First-principles data

formula; case; method; remark; smallest-magnitude principal component of A(⁸⁹Y) [MHz]; intermediate-magnitude principal value of the ⁸⁹Y hyperfine tensor [MHz]; ⁸⁹Y hyperfine A-tensor eigenvalue of largest magnitude [MHz]
cubic yttrium sesquioxide; Ge–O defect pair (Ge_{Y}–O_{i}), charge 0, spin 1/2, on the Y site with 6 O at a mean 2.28 Å, about C1 symmetry, nucleus: Y with 7 O at 2.18 to 2.61 Å, 2.18 Å from the atom with the most spin; HSE06; "this charge is never the stable one; the isotropic part lacks core polarization"; 1.97; 3.13; 3.57